Simulation summary

According to r2SCAN, a neutral Ti interstitial in Ba2ZrTiO6 (Fm-3m) (40-atom cell) (remark: doubtful: the moment doesn't fit the electron count, so bands are partly filled on this k-mesh) has a net spin moment of the cell of 3.111 μB and a largest spin moment on one atom of 1.369 μB. At the LDA level, the point defect Sn_I (site 2 of 2) in a sheet of I4 In1 Li1 O12 (on 1 of 8 sublattice sites) shows a net spin moment of the cell of 1 μB and a largest spin moment on one atom of 0.577 μB. According to TM, the neutral point defect V_As (site 3 of 5) in ordered Ga0.4Al0.6As (Cm) (simulation box of 30 atoms) (remark: doubtful: the moment doesn't fit the electron count, so bands are partly filled on this k-mesh) has a net spin moment of the cell of 0.852 μB and a largest spin moment on one atom of 0.122 μB. According to TASK, the point defect Ga_In in calcium osmium indium oxide (Ca2OsInO6) (P21/c) (on 1 of 4 sublattice sites) (remark: not the ground state) has a net spin moment of the cell of 12 μB and a largest spin moment on one atom of 2.292 μB. At the r²SCAN+rVV10 level, the point defect Hg_Cd in Cd2 Mn1 O6 Sb1 (C2/m) (on 1 of 8 sublattice sites) (remark: not the ground state) shows a net spin moment of the cell of 16 μB and a largest spin moment on one atom of 3.452 μB. At the HISS level, the neutral point defect V_Ti in a sheet of titanium manganese telluride (Ti2MnTe6) (simulation box of 27 atoms) shows a net spin moment of the cell of 7.71 μB and a largest spin moment on one atom of 3.854 μB. According to r²SCAN+rVV10, the point defect Zn_Ag in barium silver fluoride (BaAg2F8) (I422) (on 1 of 6 sublattice sites) has a net spin moment of the cell of 1 μB and a largest spin moment on one atom of 0.293 μB. At the mTASK level, Al substituting for Si in CaZrSi2O7 (C2) (1 in 6) shows a net spin moment of the cell of 1 μB and a largest spin moment on one atom of 0.693 μB. According to LDA, the point defect As_S (5-fold site) in yttrium sulfide (Y2S3) (Pnma) (4.17% As-doped) has a net spin moment of the cell of 1 μB and a largest spin moment on one atom of 0.241 μB. According to PBEsol, the point defect Au_Zn in strontium nickel zinc phosphide (Sr2NiZn2P3) (P63/mmc) (on 1 of 12 sublattice sites) (remark: doubtful: two programs disagree under PBEsol) has a net spin moment of the cell of 0.555 μB. At the LDA level, a neutral Sn vacancy in CaCu3Sn4O12 (Im-3) (40-atom cell) (remark: doubtful: the run may have ended in a false, metastable or unconverged electronic or spin state) shows a net spin moment of the cell of 0.000 μB and a largest spin moment on one atom of 0.000 μB. At the PBEsol level, N substituting for O (next to 4 Gd) in Gd2Zr2O7 (Fd-3m) (1 in 28) shows a net spin moment of the cell of 55 μB and a largest spin moment on one atom of 6.854 μB. According to rVV10, the point defect Ge_In (site 3 of 3) in ordered In0.75Ga0.25Se (Cm) (on 1 of 12 sublattice sites) (remark: doubtful: it relaxed to a cell whose proportions differ from the given one's by over 8%) has a net spin moment of the cell of 0.171 μB and a largest spin moment on one atom of 0.025 μB. At the vdW-DF level, the neutral point defect V_Ga (site 2 of 3) in ordered Ga0.75Al0.25N (R3m) (simulation box of 32 atoms) shows a net spin moment of the cell of 3 μB and a largest spin moment on one atom of 0.755 μB. At the optB88-vdW level, Mo substituting for Si (site 3 of 3) in 6H-SiC (P63mc) (1 in 24) shows a net spin moment of the cell of 1.998 μB and a largest spin moment on one atom of 1.451 μB. At the WC level, Sb substituting for Cd (site 1 of 3) in Mg2Cd3Te5 (Cm) (1 in 9) shows a net spin moment of the cell of 1 μB and a largest spin moment on one atom of 0.259 μB. According to PBEsol, the point defect Cu_Mg (site 2 of 2) in magnesium cadmium zinc oxide (Mg6CdZnO8) (Cmmm) (on 1 of 12 sublattice sites) has a net spin moment of the cell of 1 μB and a largest spin moment on one atom of 0.582 μB. According to GAM, the point defect Co_Fe in iron fluoride (FeF3) (I41/amd) (on 1 of 8 sublattice sites) (remark: doubtful: the run may have ended in a false, metastable or unconverged electronic or spin state) has a net spin moment of the cell of 5 μB. At the SCAN+rVV10 level, the point defect B_C in Ac1 C1 F1 N2 (P21/m) (on 1 of 6 sublattice sites) shows a net spin moment of the cell of 1 μB and a largest spin moment on one atom of 0.391 μB. According to PBEsol, the point defect Al_Si in Cs2 H6 Si1 (Fm-3m) (on 1 of 8 sublattice sites) has a net spin moment of the cell of 1 μB and a largest spin moment on one atom of 0.095 μB. According to r2SCAN, the point defect P_C in trigonal silver fulminate (AgNCO) (on 1 of 6 sublattice sites) (remark: doubtful) has a net spin moment of the cell of 0.500 μB and a largest spin moment on one atom of 0.176 μB. According to PBEsol, the neutral point defect V_O (3-fold site) in Cr1 La1 O8 P2 (P-3) (simulation box of 36 atoms) has a net spin moment of the cell of 9 μB and a largest spin moment on one atom of 2.475 μB. According to r2SCAN, the point defect Mo_V in tantalum vanadium oxide (TaVO5) (Pnma) (on 1 of 4 sublattice sites) (remark: doubtful: the moment doesn't fit the electron count, so bands are partly filled on this k-mesh) has a net spin moment of the cell of 0.834 μB and a largest spin moment on one atom of 0.358 μB. At the r2SCAN level, a neutral S vacancy (3-fold site) in La4MnOS6 (P63mc) (24-atom cell) (remark: not the ground state) shows a net spin moment of the cell of 10 μB and a largest spin moment on one atom of 4.360 μB. According to r2SCAN, a neutral Al-on-W antisite in Al2MnWO8 (Cmmm) (48-atom cell) has a net spin moment of the cell of 9.069 μB and a largest spin moment on one atom of 2.554 μB. At the LDA level, Nb substituting for Si (site 1 of 2) in SiO2 (C2/c) (1 in 18) shows a net spin moment of the cell of 1 μB and a largest spin moment on one atom of 0.657 μB. According to GAM, the point defect Mn_Fe in β-FeB4O7 (on 1 of 4 sublattice sites) has a net spin moment of the cell of 17 μB and a largest spin moment on one atom of 4.574 μB. At the r2SCAN level, the point defect Pt_Mo in scheelite-type CaMoO4 (on 1 of 4 sublattice sites) shows a net spin moment of the cell of 2 μB and a largest spin moment on one atom of 0.616 μB. According to BLYP+D3, P substituting for O (next to 1 Zn) in Sr2ZnO3 (Immm) (1 in 15) has a net spin moment of the cell of 1 μB and a largest spin moment on one atom of 0.550 μB. At the r2SCAN level, the point defect Mn_Ag (2-fold site) in Ag1 S2 Sb1 (P-1) (on 1 of 8 sublattice sites) shows a net spin moment of the cell of 4 μB and a largest spin moment on one atom of 4.256 μB. At the BEEF-vdW level, the point defect Ru_Ge in L12 Fe3Ge (on 1 of 8 sublattice sites) (remark: doubtful) shows a net spin moment of the cell of 53.87 μB. At the LDA level, a neutral F vacancy (next to 2 Mn) in MgMn2P2O8F2 (P1) (30-atom cell) shows a net spin moment of the cell of 17 μB and a largest spin moment on one atom of 4.758 μB.